[r2SCAN+rVV10] MnCl2(10-14), top Mn atom (originally bonded to 5 Cl) carrying 1 CH3CN, 1.58 nm² cell: Bader atomic charge of Mn = 1.46 e, total Bader charge of the ligands = 0.03 e, displacement of the Mn atom toward the vacuum = 0.37 Å, minimum Mn-surface bond length = 2.43 Å, number of bonds still linking the Mn atom to the surface = 5
[ωB97M-V/SMD//B3LYP-D4] the aqueous cleavage of the Si-N bond of Si(NH2)2(OH)-NH2 (a cluster model of silicon nitride) by acid hydrolysis with H3O⁺, 3 further explicit waters, etchant at 1 mol/L, associative path (remark: this method missed its lab check): Eel(TS4, Si–N cleavage) − Eel(separated reactants) = -120.8 kJ mol⁻¹